First-principles data

When Zr2NbMoCl2 (P4mm, #99) is calculated with rev-vdW-DF2, the volume per atom is 19.7 Å³ per atom. When titanium nitride fluoride (TiNF) (Pmmn, #59) is calculated with r²SCAN+rVV10, the calculated smallest direct band-gap energy E_g,dir is 0.93 eV. We ran HSE06 on SrSiTeO6 (P312) and found that its calculated smallest direct band-gap energy E_g,dir is 5.61 eV. When LiAcSb2 (P4/nmm, #129) is calculated with r2SCAN, the volume per atom is 28.9 Å³ per atom. When Ta3BAs2 (P63/mmc, #194) is calculated with PBE, the volume per atom is 15.8 Å³ per atom. When MoAs2P6 (C2/m, #12) is calculated with r2SCAN, the magnetization M is 0.00 μB per atom. When Y2RuZn3 (R-3m, #166) (compare: mixture) is calculated with RPBE, the GGA-RPBE atomic volume is 19.11 Å³ per atom and the formation energy computed using the RPBE functional is -0.367 eV atom⁻¹. When BaPd2P4 (I4/mmm, #139) is calculated with r2SCAN, the heat of formation is -0.76 eV atom⁻¹. We ran r2SCAN on WB3P5 (P63mc) (no spin) and found that its volume per atom is 13.2 Å³ per atom. When Sc2Mn3Al (P63/mmc, #194) is calculated with r2SCAN, the maximum local magnetic moment is 3.51 Bohr magnetons, the J_s is 0.00 T, the spin polarization ratio at the Fermi energy (absolute value) is 0.0 % and the E(lowest non-FM order) − E(FM) is -107.7 meV per magnetic atom. When calcium selenide (CaSe) (P63/mmc, #194) is calculated with HSE06, on r²SCAN's cells, the HSE06 band gap volume deformation potential is 1.35 eV and the HSE06 bandgap pressure coefficient dE_g/dP is -27.6 meV per GPa. We ran r2SCAN on NaGaO2 (Fd-3m) and found that its B_0 is 150 GPa.